First-principles data

Within PBEsol, Mn_Fe in filled skutterudite Fe4EuP12 (1 of 8 replaced) is found to have a substitutional energy of 0.82 eV.
V3W2Mo3 [Immm] was studied in r²SCAN+SOC (remark: doubtful: it includes the strain energy of another functional's geometry), where its formation energy from the elements equals -0.11 eV per atom.
Within LDA, Br_N in wurtzite AlN [P6_3mc, hexagonal] (1 of 36 replaced) (remark: doubtful: it includes the strain energy of another functional's geometry) is found to have a substitutional energy of 8.99 eV.
A neutral C interstitial in Fe3Co2Ni7 [Amm2] (24-atom cell, from the pure elements) was studied in PBEsol, where its formation energy E_f equals 0.72 eV.
Within PBEsol, the (110) surface of HfMnIrRh [F-43m] (4.4 Å film) is found to have a net spin moment of 1.04 μB per atom.
Sn substituting for Ge (3-fold site) in LaPtGe2 [P21/m] (1 in 16) was studied in PET-MAD-S 1.6 (machine-learned potential), where its substitutional energy equals 0.34 eV.
Rh4Ir3Co3La2 [Imm2, orthorhombic] was studied in r2SCAN (remark: doubtful: it includes the strain energy of another functional's geometry), where its formation energy from the elements equals -0.25 eV per atom.
Within LDA, a (100)-oriented ordered Ta0.75Nb0.25P surface [Imm2, orthorhombic] (film thickness 4.9 Å) is found to have a calculated band gap E_g of 0.00 eV.
Al_Sn (site 2 of 2) in ordered Sn0.25Si0.75 [P3m1, trigonal] (1 of 8 replaced) was studied in AM05 (remark: doubtful: it includes the strain energy of another functional's geometry), where its substitutional energy equals 0.03 eV.
Si7C [Cm] was studied in PBEsol (remark: doubtful: it relaxed to a cell whose proportions differ from the given one's by over 8%), where its DOS within ~0.4 eV of E_F equals 0.109 states/eV per atom.
Within r2SCAN, Zr_Ta in W7Ta [P-4m2, tetragonal] (1 of 4 replaced) is found to have a DOS within ~0.4 eV of E_F of 0.514 states/eV per atom.
Within HISS, a (100)-oriented Ga5Mn2Ti surface [I4/mmm, tetragonal] (film thickness 3.8 Å) is found to have a calculated band gap E_g of 0.00 eV.
RuLaNAs [P4/nmm, tetragonal] was studied in r2SCAN, where its calculated band gap E_g equals 0.00 eV.
Within HISS, a (11-20)-oriented CaSrNI surface [R-3m, rhombohedral] (film thickness 7.7 Å) is found to have a CBM depth below vacuum of 1.92 eV.
GaRh5Mg2B2 [P4/mbm, tetragonal] was studied in rev-vdW-DF2, where its DOS within ~0.4 eV of E_F equals 0.287 states/eV per atom.
The (11-20) surface of Ni3AuSn6 [R-3m] (4.3 Å film) was studied in v2-sregTM (remark: doubtful), where its DOS within ~0.2 eV of E_F equals 0.531 states/eV per atom.
ScK3H6 [C2/m, monoclinic] was studied in r2SCAN, where its electron effective mass m* equals 0.88 m₀.
a (010)-oriented Al2InN3 surface [Imm2, orthorhombic] (film thickness 14.6 Å) was studied in HISS, where its valence band maximum below the vacuum level equals 6.98 eV.
A nanosheet of ordered BiSbS1.5Se1.5 [Pmc2_1, orthorhombic] (1L nanosheet) was studied in r²SCAN+D3(BJ)+SOC, where its formation energy from the elements equals -0.20 eV per atom.
Within optPBE-vdW, V_Ru^{0} (14-fold site) in ZnRu5Hf4 [P4/mmm, tetragonal] (40 atoms per supercell, pure elements as reference) (remark: doubtful: it includes the strain energy of another functional's geometry) is found to have a formation energy E_f of 2.65 eV.
Al_B^{0} in AlGaBN3 [Cc, monoclinic] (36-atom host supercell) was studied in DD-PBE0, where its calculated largest E_g near the Fermi energy equals 5.751 eV and its calculated gap between the highest occupied and lowest unoccupied levels equals 5.751 eV.
AgPt2IrO6 [R3, rhombohedral] was studied in PBEsol, where its formation energy from the elements equals -0.34 eV per atom.
Pb_In in InNi3 [P6_3/mmc, hexagonal] (1 of 6 replaced) was studied in PBEsol, where its DOS within ~0.4 eV of E_F equals 1.184 states/eV per atom, its spin polarization near the Fermi level equals -12.26 % and its largest atomic spin magnetic moment equals 0.129 μ_B.
a (100)-oriented UPS surface [P4/nmm, tetragonal] (film thickness 9.3 Å) was studied in PBEsol+D4, where its work function Φ equals 3.59 eV.
Within TASK, V_F^{0} in BiRbF6 [R-3, rhombohedral] (24-atom host supercell) is found to have a total magnetization of the cell of 1 μ_B and a largest atomic spin magnetic moment of 0.237 μ_B.
Ni3Te2Se4 [C2/m, monoclinic] was studied in SevenNet-l3i5 (machine-learned potential), where its formation energy from the elements equals -0.26 eV per atom.
Within PBEsol, Zn_Cu (site 3 of 3) in Cu2C3S3 [P-1, triclinic] (1 of 8 replaced) is found to have a substitutional energy of -0.44 eV.
Bi_Cd in CdB2GeO6 [R-3, rhombohedral] (1 of 4 replaced) was studied in HSE06 (remark: doubtful: the k-mesh, or the interpolation on it, may be too coarse), where its calculated largest E_g near the Fermi energy equals 4.957 eV.
a (100)-oriented ordered AgGaS0.5Se1.5 surface [C2, monoclinic] (film thickness 5.4 Å) was studied in PBEsol, where its E_surf equals 0.72 J m⁻².
a (110)-oriented ordered MgS0.5Te0.5 surface [I-42d, tetragonal] (film thickness 6.4 Å) was studied in TPSS (remark: doubtful: it includes the strain energy of another functional's geometry), where its E_surf equals 0.44 J m⁻².
Within r2SCAN, Br_O (2-fold site) in palmierite-type Nb2Ba3O8 [R-3m, rhombohedral] (1 of 16 replaced) is found to have a lattice parameter a of 6.109 Å, a c lattice constant of 21.99 Å, an average distance from the dopant site to its nearest neighbor of 2.478 Å and a lattice volume change on a per-atom basis of 4.545 %.
a (11-20)-oriented ZrHf2C2N surface [P-3m1, trigonal] (film thickness 9.8 Å) was studied in PBEsol, where its work function Φ equals 3.45 eV.